Calculated properties

According to DFT-PBEsol, IrRu5 in Cmmm, No. 65 has a DOS within ~0.2 eV of E_F of 0.972 states/eV per atom.